Calculations on Li substituting for Au (9-fold site) in BaAu3Si [I4mm] (1 in 15) with DFT (r2SCAN) yield a DOS within ~0.4 eV of E$_F$ of 0.369 states/eV per atom.

Calculations on a neutral Ag-on-In antisite (Ag$_{In}$) in In$_2$Ag$_3$Au$_8$ [No. 65] (26-atom cell) with DFT (r2SCAN) yield a DOS within ~0.4 eV of E$_F$ of 0.291 states/eV per atom.

With r2SCAN+SOC, we obtain for a neutral Sc vacancy (next to 2 Ag and 6 Al) in Sc4AgAl3 [Pmmm] (32-atom cell) a DOS within ~0.4 eV of E$_F$ of 0.626 states/eV per atom.

With hybrid DFT (HSE06), we obtain for neutral interstitial Li (Li$_{i}$) in PdIrSr$_2$O$_6$ [No. 2] (30-atom cell) a DOS within ~0.4 eV of E$_F$ of 0.081 states/eV per atom, an electron spin polarization in an energy window around E$_F$ of -99.92 %, a cell spin magnetic moment of 8 μ_B and a max. atomic spin moment m$_s$ of 1.314 μ_B.

With vdW-DF-cx, we obtain for a Cl-for-S substitution (Cl$_{S}$) (site 2 of 2) in Hf$_4$BaS$_8$ [No. 166] (1 in 16) a DOS within ~0.4 eV of E$_F$ of 0.364 states/eV per atom.

Calculations on a neutral vacant Pt site (Va$_{Pt}$) (6-fold site) in BiPt$_2$Se$_3$ [No. 166] (48-atom cell) with HSE06+D3(BJ) yield a DOS within ~0.4 eV of E$_F$ of 0.291 states/eV per atom.

Calculations on Ca substituting for Mg in Mg2ScPd [Cmcm] (1 in 12) with optB88-vdW yield a DOS within ~0.4 eV of E$_F$ of 0.704 states/eV per atom.

With TPSS, we obtain for a neutral Ti-on-Ta antisite (site 1 of 2) in TiTa2NbC3 [R3m] (28-atom cell) a DOS within ~0.4 eV of E$_F$ of 0.519 states/eV per atom.

With hybrid DFT (HSE06), we obtain for a neutral vacant Pt site (Va$_{Pt}$) (site 5 of 5) in Pt$_{14}$HfMg [No. 123] (32-atom cell) a DOS within ~0.4 eV of E$_F$ of 0.728 states/eV per atom.

With DFT (PBEsol), we obtain for Co$_2$RuHfB [No. 10] (remark: doubtful: the average over energy may be far from the value at the Fermi level itself, and can even change the other way) a DOS within ~0.4 eV of E$_F$ of 0.507 states/eV per atom and an electron spin polarization in an energy window around E$_F$ of -24.10 %.

With optB86b-vdW, we obtain for B substituting for C (site 2 of 2) in Nb7C3N4 [P-6m2] (16.7% B) a DOS within ~0.4 eV of E$_F$ of 0.482 states/eV per atom.

With hybrid DFT (HSE06), we obtain for Ni$_5$Si$_2$ [No. 66] a DOS within ~0.4 eV of E$_F$ of 0.320 states/eV per atom.

Calculations on a neutral O vacancy (site 2 of 3) in La6NO5 [C2/m] (36-atom cell) with hybrid DFT (HSE06) yield a DOS within ~0.4 eV of E$_F$ of 0.355 states/eV per atom.

With r2SCAN+SOC, we obtain for a neutral La interstitial (La$_{i}$) in ZnLaSi [No. 119] (30-atom cell) a DOS within ~0.4 eV of E$_F$ of 0.413 states/eV per atom.

With hybrid DFT (HSE06), we obtain for Ti substituting for Sc (site 2 of 3) in Sc5Si6 [P2/m] (1 in 20) a DOS within ~0.4 eV of E$_F$ of 0.326 states/eV per atom.

Calculations on a Li-for-Bi substitution (Li$_{Bi}$) in anti-ThCr2Si2-type BiLa$_2$O$_2$ (1 in 5) with vdW-DF3-opt1 yield a DOS within ~0.4 eV of E$_F$ of 0.184 states/eV per atom.